First-principles data

Q: What does r²SCAN give for Zr₃Rh₄Si₄ (space group Immm, orthorhombic)?
A: The net magnetic moment μ is 0.00 μ_B/atom.

Q: What does r²SCAN give for V₄Mo₂C₅ (space group C2/m, monoclinic)?
A: The net magnetic moment μ is 0.00 μ_B/atom.

Task: estimate the r²SCAN result for KMo2O5 (space group Pnma).
Answer: net magnetic moment μ 0.00 μ_B/atom

Task: estimate the r²SCAN result for Y₃ThN₃F₂ (space group R3m, rhombohedral).
Answer: net magnetic moment μ 0.00 μ_B/atom

Task: estimate the r²SCAN result for Li₆Hg₃Al₄SiS₁₄ (space group P3, trigonal).
Answer: net magnetic moment μ 0.00 μ_B/atom

Q: What does r²SCAN give for Sc2TiTa2N5 (space group R-3m) (remark: the magnetic order is undecided)?
A: The net magnetic moment μ is 0.08 μ_B/atom.

Q: What does r²SCAN give for GaAsSe (space group Pnma, orthorhombic)?
A: The net magnetic moment μ is 0.00 μ_B/atom.

Q: What does r²SCAN give for Y₄Si₂PO₈Cl (space group P2₁/m, monoclinic)?
A: The net magnetic moment μ is 0.00 μ_B/atom.

Q: What does r²SCAN give for Ca₂MgMoO₆ (space group R3, rhombohedral)?
A: The net magnetic moment μ is 0.00 μ_B/atom.

Q: What does HSE06 give for rhombohedral lanthanum oxide fluoride?
A: The net magnetic moment μ is 0.00 μ_B/atom.

Task: estimate the HSE06 result for Li3Cu2Al5Se4S6 (space group C222).
Answer: net magnetic moment μ 0.00 μ_B/atom

Task: estimate the r²SCAN result for BeS (beryllium monosulfide) (space group Cc, monoclinic).
Answer: net magnetic moment μ 0.00 μ_B/atom

Q: What does r²SCAN give for Tl₂In₃Re₅O₂₀ (space group C2/c, monoclinic)?
A: The net magnetic moment μ is 0.00 μ_B/atom.

Q: What does r²SCAN+rVV10 give for Be₂InPN₄ (space group I-42m, tetragonal)?
A: The net magnetic moment μ is 0.00 μ_B/atom.

Q: What does r²SCAN+rVV10 give for Ruddlesden-Popper Ba₃Zr₂S₇ (space group P4₂/mnm, tetragonal)?
A: The net magnetic moment μ is 0.00 μ_B/atom.

Task: estimate the r²SCAN+rVV10 result for VF5 (space group Pnma).
Answer: net magnetic moment μ 0.00 μ_B/atom

Q: What does r²SCAN+rVV10 give for La₂GaOBrF (space group Cmcm, orthorhombic) (remark: the magnetic order is undecided)?
A: The net magnetic moment μ is 0.05 μ_B/atom.

Task: estimate the r²SCAN+rVV10 result for La₂Zn₃Cl₁₂ (space group C2/c, monoclinic).
Answer: net magnetic moment μ 0.00 μ_B/atom

Task: estimate the r²SCAN+rVV10 result for Mg₁₁CdZn₁₂O₂₄ (space group P-3m1, trigonal).
Answer: net magnetic moment μ 0.00 μ_B/atom

Q: What does r²SCAN give for MgAl₁₂ (space group R-3, rhombohedral)?
A: The net magnetic moment μ is 0.00 μ_B/atom.

Q: What does PBEsol give for Sc₄Si₂N (space group Pbam, orthorhombic)?
A: The net magnetic moment μ is 0.00 μ_B/atom.

Task: estimate the r²SCAN result for Pd₃B₂ (space group Ia-3, cubic).
Answer: net magnetic moment μ 0.00 μ_B/atom

Q: What does r²SCAN give for ScAsS (space group Pnma, orthorhombic)?
A: The net magnetic moment μ is 0.00 μ_B/atom.

Task: estimate the r²SCAN result for La₄Cu₃RhO₁₂ (space group P2₁/c, monoclinic).
Answer: net magnetic moment μ 0.00 μ_B/atom

Task: estimate the r²SCAN+rVV10 result for CuAu-I-type Ga₂SbAs.
Answer: net magnetic moment μ 0.00 μ_B/atom

Task: estimate the HSE06 result for Mg₆RhSn₁₀SbO₃₀ (space group Cm, monoclinic).
Answer: net magnetic moment μ 0.00 μ_B/atom

Task: estimate the r²SCAN result for CsCuCl₂ (space group I4/mcm, tetragonal).
Answer: net magnetic moment μ 0.00 μ_B/atom

Task: estimate the r²SCAN result for GaMo3Se3 (space group P-3).
Answer: net magnetic moment μ 0.00 μ_B/atom

Task: estimate the r²SCAN result for Cu₂Mg₇Ti₉N₁₈ (space group C2/m, monoclinic) (remark: the magnetic order is undecided).
Answer: net magnetic moment μ 0.06 μ_B/atom

Q: What does r²SCAN give for LiCa₃ErO₅ (space group P2₁, monoclinic) (remark: 4f moments left out)?
A: The net magnetic moment μ is 0.00 μ_B/atom.

Task: estimate the r²SCAN result for Ho₈Mg₅Ni₆ (space group P4/mbm, tetragonal) (remark: 4f moments left out).
Answer: net magnetic moment μ 0.00 μ_B/atom

Q: What does r²SCAN give for ScIn₂TaO₆ (space group P312, trigonal)?
A: The net magnetic moment μ is 0.00 μ_B/atom.